First-principles data

When the Σ7(123) copper bicrystal interface with oxygen incorporated interstitially at site 1 is calculated with LDA (SIESTA, on a learned potential's structure, single-ζ, mesh ang: 28, reach ang: 12, transmission mesh ang: 130), the specific grain boundary resistance is 0.822 fΩ m².
When a Σ = 13 (510) boundary in copper is calculated with LDA (CP2K, unrelaxed, basis: double-ζ polarised, grid ry: 600, mesh ang: 28, reach ang: 12, transmission mesh ang: 130), the specific grain boundary resistance is 0.11 fΩ m².